Computed values

With HSE06-D3(BJ) on r2SCAN+rVV10 geometries, we obtain for a bilayer of WSSe (Se-W-S from the bottom) on MoSe2 in AbA AcA stacking (sites lettered from the bottom, anions in capitals, strained to a common lattice) (remark: not checked against measurements; sensitive to the layer spacing, which this method didn't relax) an energy difference ΔE with respect to the AbA BaB stacking order of 132.43 meV per unit cell.

Calculations on a bilayer of H-WSTe (S-W-Te from the bottom) on MoSe2 in AbA AcA stacking (registry given bottom first, anions in caps, strained to a shared lattice constant a) with HSE06-D3(BJ) on r2SCAN+rVV10 geometries (remark: not checked against measurements; sensitive to the layer spacing, which this method didn't relax) yield an energy difference ΔE with respect to the AbA BaB stacking order of 128.52 meV per unit cell.

With rev-vdW-DF2, we obtain for a bilayer of MoSSe (S-Mo-Se from the bottom) on MoSSe (Se-Mo-S from the bottom) in AbA CbC stacking (stacking written from the bottom layer up, anion sites capitalized) (remark: not checked against measurements; sensitive to the choice of valence shells) an energy difference ΔE with respect to the AbA BaB stacking order of 8.35 meV per unit cell and an interlayer separation measured between the facing planes of atoms of 3.007 Å.